Calculated properties

Calculations on monoclinic BiMoO4 (P2/c) with r2SCAN yield a B0 of 150 GPa.
With r2SCAN, we obtain for tetragonal Hf2Ni2Pd (I4/mmm) a B0 of 172 GPa.
With r2SCAN+rVV10, we obtain for YAgBi2 (P4/nmm) a B0 of 66 GPa.
With r2SCAN, we obtain for KTP-type RbSnO(AsO4) a B0 of 76 GPa.